First-principles data

With HSE06+D3, we obtain for CO2 (carbon dioxide) [Pbcn] (at p = 8 GPa) a lattice parameter a of 4.329 Å, a unit-cell edge length b of 5.650 Å, a cell parameter along the c axis of 5.254 Å, a theoretical density of 2.275 g/cm3, an average distance from each atom to its closest neighbor of 1.158 Å and a shortest O–neighbor distance in the first coordination shell of 1.158 Å. In the lab, CO2 (solid, Pa-3) at ambient pressure shows a density of 1530 kg/m³ (194 K).
With r2SCAN+D3(BJ), we obtain for TaW3S5Te3 [Pm] a lattice parameter a of 5.746 Å, a unit-cell edge length b of 3.303 Å, a cell parameter along the c axis of 13.30 Å, a theoretical density of 8.397 g/cm3, an average distance from each atom to its closest neighbor of 2.493 Å and a conventional unit-cell parameter β of 92.64 degrees.
Calculations on TaVSi6C8 [Pm] (+3% [100] uniaxial strain) with r²SCAN yield a lattice parameter a of 5.550 Å, a unit-cell edge length b of 3.098 Å, a cell parameter along the c axis of 10.58 Å, a theoretical density of 4.602 g/cm3, an average distance from each atom to its closest neighbor of 1.912 Å and a shortest Ta–neighbor distance in the first coordination shell of 2.048 Å.
Calculations on La4As2SSe2 [C2/m] (-2% [010] uniaxial strain) with r²SCAN yield a lattice parameter a of 16.38 Å, a unit-cell edge length b of 4.310 Å, a cell parameter along the c axis of 7.457 Å, a theoretical density of 5.764 g/cm3, an average distance from each atom to its closest neighbor of 2.942 Å and a shortest S–neighbor distance in the first coordination shell of 2.819 Å.
Calculations on hafnium tungsten nitride (Hf2W2N3) [Imm2] with r²SCAN yield a lattice parameter a of 4.375 Å, a unit-cell edge length b of 4.403 Å, a cell parameter along the c axis of 8.682 Å, a theoretical density of 15.23 g/cm3, an average distance from each atom to its closest neighbor of 2.172 Å and a shortest W–neighbor distance in the first coordination shell of 2.141 Å.
Calculations on HfGeO4 [Cmmm] with HSE06 yield a lattice parameter a of 6.473 Å, a unit-cell edge length b of 6.615 Å, a cell parameter along the c axis of 3.040 Å, a theoretical density of 8.041 g/cm3 and an average distance from each atom to its closest neighbor of 1.928 Å.
Calculations on β-CuCNS [R3m] (-0.8% uniaxial strain along [11-20]) with HSE06 yield a lattice parameter a of 3.894 Å, a cell parameter along the c axis of 16.43 Å, a theoretical density of 2.825 g/cm3, an average distance from each atom to its closest neighbor of 1.476 Å, a shortest S–neighbor distance in the first coordination shell of 1.656 Å and a longest S–X distance (X = first-shell neighbor) of 1.656 Å. Experiment gives unstrained CuCNS (β, 3R, R3m) a = 3.856, c = 16.453 Å (single crystal, X-ray diffraction). Experiment gives unstrained CuCNS (phase not stated) a density of 2.85 g/cm³ (288 to 298 K).
Calculations on intermetallic Fe3Ir [P63/mmc] (-1.5% (0001) biaxial strain) with r²SCAN yield a lattice parameter a of 4.989 Å, a cell parameter along the c axis of 4.007 Å, a theoretical density of 13.83 g/cm3, an average distance from each atom to its closest neighbor of 2.418 Å, a shortest Ir–neighbor distance in the first coordination shell of 2.495 Å and a longest Ir–X distance (X = first-shell neighbor) of 2.502 Å.
With HSE06+D3, we obtain for C6H3Cl3 [C2/c] (-2.4% biaxial strain in the (001) plane) a lattice parameter a of 9.338 Å, a unit-cell edge length b of 11.03 Å, a cell parameter along the c axis of 7.310 Å, a theoretical density of 1.683 g/cm3, an average distance from each atom to its closest neighbor of 1.315 Å and a shortest H–neighbor distance in the first coordination shell of 1.081 Å.
Calculations on niobium cobalt nickel silicide (Nb3CoNi2Si3) [P3m1] (-0.5% (0001) biaxial strain) with r²SCAN yield a lattice parameter a of 3.798 Å, a cell parameter along the c axis of 10.71 Å, a theoretical density of 6.693 g/cm3, an average distance from each atom to its closest neighbor of 2.364 Å, a shortest Co–neighbor distance in the first coordination shell of 2.316 Å and a longest Co–X distance (X = first-shell neighbor) of 2.486 Å.
Calculations on barium hafnium oxide (Ba2HfO4) [I4/mmm] (-0.5% (110) biaxial strain) with GGA-PBEsol yield a lattice parameter a of 4.133 Å, a cell parameter along the c axis of 13.27 Å, a theoretical density of 7.580 g/cm3, an average distance from each atom to its closest neighbor of 2.222 Å, a shortest O–neighbor distance in the first coordination shell of 2.066 Å and a longest O–X distance (X = first-shell neighbor) of 2.087 Å.
With GGA-PBEsol, we obtain for intermetallic Pt5Ni3 [P4/mmm] (ferromagnetic order) a lattice parameter a of 2.709 Å, a cell parameter along the c axis of 14.59 Å, a theoretical density of 17.86 g/cm3 and an average distance from each atom to its closest neighbor of 2.591 Å.
Calculations on TiZrCN [R3m] (-1.6% [1-100] uniaxial strain) with r²SCAN yield a lattice parameter a of 3.134 Å, a cell parameter along the c axis of 15.56 Å, a theoretical density of 6.156 g/cm3, an average distance from each atom to its closest neighbor of 2.192 Å, a shortest C–neighbor distance in the first coordination shell of 2.158 Å and a longest C–X distance (X = first-shell neighbor) of 2.284 Å.
With r²SCAN, we obtain for Hf3Zr6Ti3Fe2Se4 [P31m] a lattice parameter a of 7.422 Å, a cell parameter along the c axis of 6.922 Å, a theoretical density of 8.318 g/cm3, an average distance from each atom to its closest neighbor of 2.672 Å, a shortest Ti–neighbor distance in the first coordination shell of 2.795 Å and a longest Ti–X distance (X = first-shell neighbor) of 3.490 Å.
With r²SCAN, we obtain for intermetallic Ta15Ru [Pm-3m] (at p = 10 GPa) a lattice parameter a of 6.480 Å, a theoretical density of 17.18 g/cm3, an average distance from each atom to its closest neighbor of 2.785 Å, a shortest Ru–neighbor distance in the first coordination shell of 2.763 Å, a longest Ru–X distance (X = first-shell neighbor) of 2.763 Å and a volumetric strain of -4.255 %.
With HSE06+D3, we obtain for SO2 (sulfurous anhydride) [P21] (at p = 0.5 GPa) a lattice parameter a of 4.018 Å, a unit-cell edge length b of 4.359 Å, a cell parameter along the c axis of 6.392 Å, a theoretical density of 1.944 g/cm3, an average distance from each atom to its closest neighbor of 1.423 Å and a shortest O–neighbor distance in the first coordination shell of 1.423 Å. When SO2 (phase not stated) at ambient pressure is measured, the density is 1.928 g/cm³ (82 K).